Computed values

When interstitial oxygen near the interface between Si₄O₅N₂ and Si(001) (1.0 Å into the Si from interface 2, bonded to 2 Si at charge 0, Fermi level at the VBM of Si, against O2 molecules) is calculated with r2SCAN meta-GGA (remark: one site in one model; not checked against measurements), the formation energy (charge 0) is -4.16 eV.
We ran transition-state theory on r²SCAN+rVV10 on the etch step CH3F(g) → CH3 (on 1 O) + F (on 1 Ir) (CH3F breaking its C-F bond) on bare IrO2(110) (1.20 nm² cell) (remark: not checked against measurements; a lower path may exist; a structure isn't fully relaxed) and found that its log10 of the rate of crossing the barrier in s⁻¹ (from the gas at 1 Torr, per free site, 250 °C) is -1.0, its log10 of the rate of crossing the barrier in s⁻¹ (from the gas at 1 Torr, per free site, 600 °C) is 0.6, its log10 of the rate constant of crossing the barrier in s⁻¹ (from the adsorbed state, 25 °C) is -10.7, its log10 of the rate constant of crossing the barrier in s⁻¹ (from the adsorbed state, 250 °C) is -0.5 and its log10 of the rate constant of crossing the barrier in s⁻¹ (from the adsorbed state, 600 °C) is 5.0.
When a Cl atom (in Cl4Mo; bonded to Mo, and to Si of the surface; one of 2 alike) of reacted MoCl5 (split into Cl4Mo (on Ni and Si) and Cl (on Si)) on pristine (010) facet of Pnma NiSi (smallest lattice constant b) (surface concentration Γ = 0.89 nm⁻²) is calculated with r²SCAN+rVV10 (remark: the thin slab distorts; the surface is metastable, as it has a lower form; other products may be lower), the bond length Cl-Mo is 2.54 Å, the bond length Cl-Si (to the surface) is 2.28 Å and the height above the adsorbate-free surface's top heavy atom is 2.1 Å.
We ran r²SCAN-D4//ωB97X-D3(BJ) on the gas-phase dissociative ionization e⁻ + SnH2(OMe2) → SnH(OMe2) + H⁺ + 2 e⁻ (remark: not checked against measurements) and found that its thermochemical threshold energy at 0 K is 16.29 eV.
When a complex of the H interstitial and a missing Al atom in aluminum nitride (charge 0, spin 1, about Cs symmetry, nucleus: Al with 4 N at 1.87 to 1.89 Å, 1.89 Å from the atom with the most spin, mean of 2 alike) is calculated with HSE06 hybrid DFT (remark: the isotropic part lacks core polarization), the isotropic ²⁷Al hyperfine coupling a is -11.8 MHz and the axial ²⁷Al hyperfine coupling b (A∥ = a + 2b) is 0.82 MHz.
We ran RPBE//r²SCAN+rVV10 on the ligand transfer O* + Hacac → O-H* + acac*, which hands acac to a top Cu atom (originally bonded to 1 O) on adsorbate-free Cu₂O(111) (1.24 nm^2 surface supercell) (remark: not checked against measurements) and found that its activation barrier (from the adsorbed state) is 0.09 eV, its transition-state energy (relative to the separated reactants) is -0.33 eV and its reverse barrier is -0.01 eV.
When adsorbed AlCl₃ on a bare monoclinic ZrO₂ (001) surface (adsorbed without dissociation, 0.93/nm²) is calculated with r²SCAN+rVV10 (remark: not checked against measurements; the surface is metastable, as it has a lower form; at best metastable, as a reacted form is lower in r2SCAN+rVV10), the adsorption energy (against half a free Al2Cl6 molecule) is -2.94 eV.
When the reaction of HF with Ge(OH)₃–SiH₃ (model compound for SiGe) that cleaves the Ge–Si linkage in aqueous solution (associative pathway, 3 additional explicit waters, etchant concentration 1 mol/L) is calculated with ωB97M-V/SMD//B3LYP-D4 (remark: this method missed its lab check), the Gibbs energy of the reactant complex relative to the separated reactants (25 °C) is 25.5 kJ/mol, the Gibbs energy of the first intermediate relative to the separated reactants (adduct, 25 °C) is 43.8 kJ/mol, the Gibbs energy of the second intermediate relative to the separated reactants (with the bond broken and a new group on the center, 25 °C) is 170.5 kJ/mol and the Gibbs energy of the product complex relative to the separated reactants (25 °C) is -10.1 kJ/mol.
When the gas-phase ion-pair formation e⁻ + Mo(NtBu)(NH2) → Mo(NH2)⁻ + NtBu⁺ (rearranged) + e⁻ is calculated with ωB97M-V//ωB97X-D3(BJ) (remark: not checked against measurements), the thermochemical threshold energy at 0 K is 9.94 eV.
We ran LAK on La₃Ni₄Si₄ [Immm] (r2SCAN-relaxed structure, a < b < c) and found that its product ρλ of resistivity and mean free path (constant mean free path, along a) is 12.6 ×10⁻¹⁶ Ω m², its product ρλ of resistivity and mean free path (constant mean free path, along b) is 15.0 ×10⁻¹⁶ Ω m², its product ρλ of resistivity and mean free path (constant mean free path, along c) is 25.1 ×10⁻¹⁶ Ω m² and its product ρλ of resistivity and mean free path (constant mean free path, from the conductivity's mean over directions) is 16.1 ×10⁻¹⁶ Ω m².
We ran ωB97M-V/SMD//B3LYP-D4 with no outer waters on [Pt(OH)₂(H₂O)₄]²⁺(aq) (octahedral, spin multiplicity 1) and found that its intrinsic atomic orbital charge on Pt is 1.77 e, its mean intrinsic atomic orbital charge per water ligand is 0.27 e, its mean intrinsic atomic orbital charge per hydroxide ligand is -0.42 e and its intrinsic atomic orbital charge on the most positive H is 0.467 e.
We ran transition-state theory on ωB97M-V//r²SCAN+rVV10 on the reaction O-H* + MoOF4 → O-MoOF3* + HF at a full inhibitor layer of acetic acid (bound by AcOH + OH* → C2H3O2* + H2O; 3.4 per nm²) on amorphous SiO2 with 4.1 OH per nm² (1.45 nm² cell, gas at 10 Pa) (remark: not checked against measurements; one patch of a glass that a learned potential made; the slab has a lower form; with estimated vibrations) and found that its log10 of the net rate per site in s⁻¹, ignoring competing reactions (250 °C) is -8.3, its log10 of the net rate per site in s⁻¹, ignoring competing reactions (400 °C) is -6.6 and its log10 of the net rate per site in s⁻¹, ignoring competing reactions (550 °C) is -5.5.